Within r2SCAN, hcp Ru (11-24)[1-100] symmetric tilt grain boundary containing In (substitutional at the most open Ru site, one solute per 0.65 nm²) (remark: this method missed its lab check) is found to have an impurity segregation energy with respect to the substitutional position in bulk Ru (negative = attractive) of -1.31 eV.